| Compound | System | Method | Remark | Base-10 logarithm of the reaction probability per incident gas molecule at 300 °C, if not blocked by the layer |
|---|---|---|---|---|
| HCOOH(a) → COOH(a) + H(a) on the Mo(321) surface with a preadsorbed fluorine density of 10.8 atoms/nm² | supercell area of 1.11 nm² | harmonic transition-state theory on optB88-vdW//rev-vdW-DF2 | the same calculation in rev-vdW-DF2 missed its lab check on clean surfaces' barriers; any barrier to entering the layer is left out | -5.1 |